Formula, Symmetry, Case, Method, Remark, Highest Γ-point phonon frequency [cm^-1]
BeCd4Se5, R3m, -, r²SCAN, without LO-TO splitting, 528
hexagonal SrZnOTe, P6_3mc, -1.5% biaxial strain in the (10-10) plane, PBEsol, without LO-TO splitting, 578
trigonal VInSbF6, P3, +2% biaxial strain in the (0001) plane, r²SCAN+rVV10, without LO-TO splitting, 456
Cs2KAt3, P-3m1, -, LDA, without LO-TO splitting, 115
HgZn4S5, I-4, +1.6% biaxial strain in the (001) plane, PBEsol, without LO-TO splitting, 320
In2Ga3N4Sb, R3m, -, PBEsol, without LO-TO splitting, 678
KCaYF6, P-6, -, PET-MAD-S 1.6 (machine-learned potential), without LO-TO splitting, 426
rhombohedral In2Al5As5P2, R3m, -, r²SCAN, without LO-TO splitting, 403
TiPd2Sn, I4/mmm, -, PET-MAD-S 1.6 (machine-learned potential), without LO-TO splitting, 202
GaAlP2, P-4m2, +1% biaxial strain in the (001) plane, PBEsol, without LO-TO splitting, 430
trigonal InBNP, P3m1, at 7.5 GPa, r²SCAN, without LO-TO splitting, 958
Li4BaSb2, R-3m, -, SevenNet-0+D3(BJ) (machine-learned potential), without LO-TO splitting, 346
tetragonal ordered K2Te0.5Se0.5, P4/mmm, -, PBEsol, without LO-TO splitting, 145
tetragonal ZnSnBi2, I-42d, -, HSE06, without LO-TO splitting, 169
CdAl2O4, P-42m, -, r²SCAN, doubtful: two programs disagree under PBEsol; without LO-TO splitting, 734
Sr6Ca2N4Se, R3m, -, r²SCAN, without LO-TO splitting, 443